DFT results

Calculations on Ba₄HfSnPb₂O₁₂ in No. 139 with DFT-LDA (remark: doubtful: it includes the strain energy of another functional's geometry) yield an energy of mixing from Ba2HfPbO6 and Ba2SnPbO6 in the P4/mmm structure of -8.418 meV/atom.